Calculated properties

## BaLaAgS₃ [#63]
DFT (r2SCAN) results
theoretical band gap Eg: 2.2 eV

## HfTiSb [#129]
hybrid DFT (HSE06) results
theoretical band gap Eg: 0.0 eV